monoclinic NdPr2Tl3Te6 [C2/m, monoclinic] / r2SCAN+rVV10 shifted to the HSE06 gap (remark: 4f levels left out) / theoretical onset above band gap 1.23 eV / onset of direct absorption at 10 per μm 2.74 eV / direct absorption at 589 nm 0.11 per μm / efficiency of an ideal solar cell 0.5 μm thick by direct absorption 6.4 %
triclinic C16H12N2O2 [P-1, triclinic] / r2SCAN+rVV10 / field gradient Vzz (O) -13.8 ×10²¹ V/m² / field gradient's asymmetry (O) 0.49 / quadrupole coupling size (O) 8.56 MHz / highest NQR line (O) 2.46 MHz / field gradient Vzz (N) -5.75 ×10²¹ V/m² / field gradient's asymmetry (N) 0.18
double perovskite ReSr2LiO6 [I4/m, tetragonal] / r2SCAN shifted to the HSE06 gap / onset of direct absorption at 1 per μm 3.64 eV / theoretical onset above band gap 0.35 eV / onset of direct absorption at 10 per μm 3.88 eV / direct absorption at 589 nm 0.00 per μm / efficiency of an ideal solar cell 0.5 μm thick by direct absorption 1.0 %
trigonal Am2ThO6 [P-3m1, trigonal] / r2SCAN / absorption of a small sphere in water (400 to 700 nm) 4.4 μm²/μm³ / absorption of a small sphere in water (700 to 1350 nm) 14 μm²/μm³